DFT results

C incorporated on the As sublattice in chalcopyrite-ordered GaSb0.5As0.5 (growth conditions giving the lowest defect formation energy) was studied in r²SCAN+rVV10 with HSE06 band edges, where its defect formation enthalpy with the Fermi energy at midgap equals 1.47 eV.